Computed values

Task: estimate the PET-MAD-S 1.6 (machine-learned potential) result for HfRhSi (P-62m, no. 189).
Answer: elastic constant C44 107.4 GPa, highest phonon frequency at q = 0 for the cell used in the calculation 370.6 cm⁻¹, Poisson's ratio (Voigt–Reuss–Hill average) 0.267, polycrystalline P-wave velocity 5.335 km/s, transverse elastic wave velocity in the polycrystal 3.008 km/s and Debye characteristic temperature from elastic data 399.4 K

Q: What does EAM (force field) give for Ag2Al5 (R-3m, no. 166)?
A: The elastic constant C44 is 25.96 GPa, the Poisson's ratio (Voigt–Reuss–Hill average) is 0.355, the polycrystalline P-wave velocity is 5.001 km/s, the transverse elastic wave velocity in the polycrystal is 2.370 km/s and the Debye characteristic temperature from elastic data is 310.8 K.